DFT results

r²SCAN gives O_i in a-InGaZnO₄ (quench rate 270 K/ps) (at a site where it rests at charge 0 as a peroxide ion, with O bonded to Zn at 1.91 Å, Zn at 1.98 Å, and O bonded to Ga at 1.91 Å, Zn at 2.16 Å) (remark: a learned potential made the glass; not checked against measurements, and a related check on crystals missed; a single hole may be bound too weakly; one site in one model) an effective U parameter (correlation energy) of -0.29 eV.
r²SCAN predicts that interstitial O₂ in a-In₂O₃ (at a site beside a void where it rests at charge 0 as a triplet O2 molecule, with O bonded to In at 2.62 Å, In at 2.64 Å, and O bonded to no metal) (remark: a learned potential made the glass; not checked against measurements, and a related check on crystals missed; one site in one model) has an effective U parameter (correlation energy) of 0.10 eV.
HISS gives an interstitial O2 molecule in amorphous In-Ga oxide (In:Ga = 1:2) (at a site beside a void where it rests at charge 0 as a triplet O2 molecule, with O bonded to In at 2.48 Å, and O bonded to no metal) (remark: a learned potential made the glass; not checked against measurements, and a related check on crystals missed; one site in one model) an effective U parameter (correlation energy) of 0.09 eV.
r²SCAN gives an O-O dimer formed by self-trapped holes (peroxide, defect charge +2) in an amorphous oxide with cation ratio In:Ga:Zn = 1:1:4 (on atoms within a few Å of an O site at the top of the valence band, originally bonded to Zn at 1.93 Å, Zn at 1.98 Å, Zn at 2.00 Å, Zn at 2.04 Å) (remark: a learned potential made the glass; not checked against measurements, and a related check on crystals missed; a single hole may be bound too weakly; one site in one model; a lower form of another sort isn't counted; the holes would rather be in the valence band) an effective U parameter (correlation energy) of -0.27 eV.
HISS predicts that interstitial C near the interface of SiO2 on 4H-SiC(11-20) (0.9 Å into the amorphous SiO2 from interface 1, bonded to 1 C + 1 O at charge +2, bonded to 1 O at charge -2) (remark: one site in one model; includes a wider rearrangement of the stack; the defect moves or rebonds away from this site; the same calculation in HSE06 missed its lab check) has a Hubbard U of the defect level, U_eff, with q = +1 as the middle charge state of -1.22 eV.
DD-PBE0 predicts that N on O's site in amorphous Ga-Zn oxide (Ga:Zn = 1:5) (at an O site originally bonded to Ga at 1.82 Å, Zn at 1.94 Å, Zn at 2.07 Å, Zn at 2.11 Å) (remark: a learned potential made the glass; not checked against measurements, and a related check on crystals missed; a single hole may be bound too weakly; one site in one model; includes a lasting rearrangement of the glass) has an effective U parameter (correlation energy) of -0.47 eV.
HISS predicts that interstitial hydrogen near the interface between amorphous HfO₂ and the underlying amorphous InGaZnO₄ (0.3 Å into the amorphous HfO2 from interface 1, bonded to 1 O at charge +1, bonded to 1 In + 1 Zn at charge -1) (remark: one site in one model; its depth differs with its charge; the same calculation in HSE06 missed its lab check) has a Hubbard U of the defect level, U_eff, with q = 0 as the middle charge state of -5.37 eV.
TASK gives interstitial H near the interface of HfO₂/SiO₂ on Si(110) (1.7 Å into the amorphous HfO2 from interface 3, the second interface of SiO2 with HfO2, bonded to 1 O at charge +1, bonded to 2 Hf at charge -1) (remark: one site in one model; the same calculation in HSE06 missed its lab check) a Hubbard U of the defect level, U_eff, with q = 0 as the middle charge state of -4.39 eV.
HSE06 (relaxed in HSE06) predicts that one N atom replacing one O atom in amorphous In-Ga oxide (In:Ga atomic ratio 2:1) (at an O site originally bonded to Ga at 1.86 Å, Ga at 1.94 Å, In at 2.26 Å) (remark: a learned potential made the glass; not checked against measurements, and a related check on crystals missed; one site in one model) has an effective U parameter (correlation energy) of -0.90 eV.
HISS gives V_Si near the Si₃N₄/Si(001) interface (3.8 Å into the Si from interface 2, at a site bonded to 4 Si) (remark: one site in one model; a nearby site is lower; a lower state of another sort isn't counted; includes a wider rearrangement of the stack; not converged with the cell's size; the same calculation in HSE06 missed its lab check) a Hubbard U of the defect level, U_eff, with q = +1 as the middle charge state of 0.42 eV.
TASK predicts that interstitial hydrogen near the interface between amorphous ZrO₂ and the underlying amorphous Al₂O₃ (2.8 Å into the amorphous ZrO2 from interface 1, bonded to 1 O at charge +1, bonded to 2 Zr at charge -1) (remark: one site in one model; the H stays a proton, with its electrons on the stack's own atoms; its depth differs with its charge; the same calculation in HSE06 missed its lab check) has a Hubbard U of the defect level, U_eff, with q = 0 as the middle charge state of -1.48 eV.
HSE06 (relaxed in HSE06) predicts that oxygen interstitial defect in a-In-Zn-O, In/Zn = 1/3 (at a site where it rests at charge 0 as a peroxide ion, with O bonded to Zn at 1.98 Å, In at 2.13 Å, and O bonded to Zn at 1.95 Å, Zn at 2.16 Å, Zn at 2.19 Å) (remark: a learned potential made the glass; not checked against measurements, and a related check on crystals missed; one site in one model) has an effective U parameter (correlation energy) of -0.26 eV.
DD-PBE0 gives O at an interstitial site in amorphous In-Ga-Zn oxide (In:Ga:Zn = 1:3:2 at. ratio) (at a site where it rests at charge 0 as a peroxide ion, with O bonded to Ga at 1.87 Å, Zn at 2.03 Å, and O bonded to Zn at 2.13 Å, In at 2.20 Å) (remark: a learned potential made the glass; not checked against measurements, and a related check on crystals missed; a single hole may be bound too weakly; one site in one model; includes a lasting rearrangement of the glass) an effective U parameter (correlation energy) of -0.82 eV.
r²SCAN gives the N_O defect in a-In-Ga-Zn-O with a cation ratio of In:Ga:Zn = 2:1:1 (at an O site originally bonded to Ga at 1.87 Å, In at 2.10 Å, In at 2.25 Å) (remark: a learned potential made the glass; not checked against measurements, and a related check on crystals missed; a single hole may be bound too weakly; one site in one model) an effective U parameter (correlation energy) of 0.07 eV.
DD-PBE0 gives N on O's site in amorphous In-Ga-Zn oxide (In:Ga:Zn = 2:3:1) (at an O site originally bonded to Ga at 1.91 Å, Zn at 1.95 Å, Zn at 1.98 Å, In at 2.20 Å) (remark: a learned potential made the glass; not checked against measurements, and a related check on crystals missed; a single hole may be bound too weakly; one site in one model; includes a lasting rearrangement of the glass) an effective U parameter (correlation energy) of -0.77 eV.
r²SCAN predicts that interstitial H near the interface of Si4O5N2 on Si(001) (2.4 Å into the Si from interface 1, bonded to 2 Si at charge +1, bonded to 1 Si at charge -1) (remark: one site in one model; its depth differs with its charge; the same calculation in HSE06 missed its lab check) has a Hubbard U of the defect level, U_eff, with q = 0 as the middle charge state of -0.23 eV.
HISS gives an O₂_i molecule in a-In-Ga-Zn-O at an In:Ga:Zn atomic ratio of 3:1:2 (at a site beside a void where it rests at charge 0 as a triplet O2 molecule, with O bonded to Zn at 2.45 Å, and O bonded to no metal) (remark: a learned potential made the glass; not checked against measurements, and a related check on crystals missed; one site in one model; includes a lasting rearrangement of the glass) an effective U parameter (correlation energy) of -0.47 eV.
HSE gives the N_O defect in a-In-Ga-Zn-O with a cation ratio of In:Ga:Zn = 3:1:1 (at an O site originally bonded to Ga at 1.83 Å, In at 2.07 Å, In at 2.20 Å) (remark: a learned potential made the glass; not checked against measurements, and a related check on crystals missed; a single hole may be bound too weakly; one site in one model) an effective U parameter (correlation energy) of 0.48 eV.
TASK gives the oxygen monovacancy in the near-interface region of HfO₂/SiO₂ on (001) Si₀.₇₅Ge₀.₂₅ under Si-matched in-plane strain (2.2 Å into the amorphous SiO2 from interface 1, the upper (001) face of Si0.75Ge0.25 against SiO2, at a site bonded to 2 Si) (remark: one site in one model; not converged with the cell's size; the same calculation in HSE06 missed its lab check) a Hubbard U of the defect level, U_eff, with q = +1 as the middle charge state of 1.04 eV.
r²SCAN gives oxygen interstitial defect in a-In-Ga-O, In/Ga = 1/1 (at a site where it rests at charge 0 as a peroxide ion, with O bonded to Ga at 1.95 Å, and O bonded to Ga at 1.92 Å, Ga at 1.96 Å) (remark: a learned potential made the glass; not checked against measurements, and a related check on crystals missed; a single hole may be bound too weakly; one site in one model) an effective U parameter (correlation energy) of 0.14 eV.
r²SCAN predicts that the H interstitial at the SiO₂/Si₀.₇₅Ge₀.₂₅(110) interface (Si₀.₇₅Ge₀.₂₅ strained to Si) (0.6 Å into the Si0.75Ge0.25 from interface 2, bonded to 1 O at charge +1, bonded to 1 Si at charge -1) (remark: one site in one model; its depth differs with its charge; the same calculation in HSE06 missed its lab check) has a Hubbard U of the defect level, U_eff, with q = 0 as the middle charge state of -0.40 eV.
DD-PBE0 predicts that self-trapped holes (a peroxide at charge +2) in amorphous In-Ga-Zn oxide (In:Ga:Zn = 3:2:1) (on atoms within a few Å of an O site at the top of the valence band, originally bonded to Zn at 1.90 Å, Ga at 1.90 Å, Zn at 1.97 Å, In at 2.18 Å) (remark: a learned potential made the glass; not checked against measurements, and a related check on crystals missed; a single hole may be bound too weakly; one site in one model; includes a lasting rearrangement of the glass) has an effective U parameter (correlation energy) of -0.32 eV.
TASK predicts that a Ga dangling bond (backed by three N) near the interface of SiO2 on GaN(1-100) (0.6 Å into the GaN from interface 1) (remark: one site in one model; the same calculation in HSE06 failed its lab check on Si and SiC) has a Hubbard U of the defect level, U_eff, with q = 0 as the middle charge state of 1.27 eV.
DD-PBE0 gives the molecular O₂ interstitial defect in amorphous GaZnO (Ga/Zn = 1/2) (at a site beside a void where it rests at charge 0 as a triplet O2 molecule, with O bonded to no metal, and O bonded to no metal) (remark: a learned potential made the glass; not checked against measurements, and a related check on crystals missed; one site in one model; includes a lasting rearrangement of the glass) an effective U parameter (correlation energy) of 0.25 eV.
HSE predicts that STHs (O-O peroxide defect, q = +2) in a-Ga-Zn-O (Ga/Zn = 5/1) (on atoms within a few Å of an O site at the top of the valence band, originally bonded to Ga at 1.75 Å, Ga at 1.79 Å) (remark: a learned potential made the glass; not checked against measurements, and a related check on crystals missed; a single hole may be bound too weakly; one site in one model) has an effective U parameter (correlation energy) of -0.37 eV.
HISS predicts that a Si dangling bond (backed by three Si) near the interface of SiO2 on Si(001) under 1.5% biaxial compression (0.9 Å into the Si from interface 2) (remark: one site in one model; the same calculation in HSE06 failed its lab check) has a Hubbard U of the defect level, U_eff, with q = 0 as the middle charge state of 1.27 eV.
TASK predicts that V_O near the a-HfO₂/a-InGa₃Zn₂O₈ interface (3.0 Å into the amorphous HfO2 from interface 2, at a site bonded to 3 Hf) (remark: one site in one model; not converged with the cell's size; a lower structure may be missing; the same calculation in HSE06 missed its lab check) has a Hubbard U of the defect level, U_eff, with q = +1 as the middle charge state of -0.27 eV.
HISS predicts that the N_O defect in a-In-Ga-Zn-O with a cation ratio of In:Ga:Zn = 1:2:1 (at an O site originally bonded to Ga at 1.88 Å, Ga at 1.93 Å, Ga at 1.98 Å) (remark: a learned potential made the glass; not checked against measurements, and a related check on crystals missed; a single hole may be bound too weakly; one site in one model; includes a lasting rearrangement of the glass) has an effective U parameter (correlation energy) of -0.22 eV.
r²SCAN gives the N_O defect in a-In-Ga-Zn-O with a cation ratio of In:Ga:Zn = 4:2:3 (mean over sites) (remark: a learned potential made the glass; not checked against measurements, and a related check on crystals missed; a single hole may be bound too weakly) an effective U parameter (correlation energy) of 0.29 eV.
r²SCAN predicts that STHs (O-O peroxide defect, q = +2) in a-In-Ga-O (In/Ga = 3/1) (on atoms within a few Å of an O site at the top of the valence band, originally bonded to In at 2.01 Å, In at 2.09 Å, In at 2.11 Å) (remark: a learned potential made the glass; not checked against measurements, and a related check on crystals missed; a single hole may be bound too weakly; one site in one model) has an effective U parameter (correlation energy) of -0.20 eV.
HISS predicts that an N vacancy near the interface of Si₃N₄ on the polar faces of GaN (3.3 Å into the GaN from interface 2, the N face, (000-1), of GaN against Si3N4, at a site bonded to 4 Ga) (remark: one site in one model; the same calculation in HSE06 missed its lab check) has a Hubbard U of the defect level, U_eff, with q = +2 as the middle charge state of -0.02 eV, a Hubbard U of the defect level, U_eff, with q = +1 as the middle charge state of 2.36 eV and a Hubbard U of the defect level, U_eff, with q = 0 as the middle charge state of 0.08 eV.
r²SCAN gives interstitial O near the interface of amorphous HfO2 on amorphous SiO2 (2.2 Å into the amorphous SiO2 from interface 2, bonded to 1 O + 1 Si at charge 0, bonded to 1 Hf + 1 Si at charge -2) (remark: one site in one model; includes a wider rearrangement of the stack; the defect moves or rebonds away from this site; not converged with the cell's size; the same calculation in HSE06 missed its lab check) a Hubbard U of the defect level, U_eff, with q = -1 as the middle charge state of -0.30 eV.